DFT results

La2PdIrAl4 (Amm2) by DFT (r2SCAN) -> calculated energy band gap 0.00 eV